{"formula": "Sb2 Te3", "case": "primary knock-on tellurium atom, tetradymite, 140-atom cell, T = 0 K, lattice relaxed with r2SCAN+rVV10, knock-on atom with 6 Sb neighbours, direction about 3° from pointing straight at one of them, 3° from pointing straight at a bonded neighbour, 132° to the c axis, 0.2 Å miss distance from the Sb atom 3.2 Å ahead, one MD trajectory, recoil energy 9.09 eV", "xc": "r2SCAN meta-GGA", "remark": "not checked against measurements", "highest potential energy of any trajectory frame, referenced to the ideal crystal [eV]": 6.46}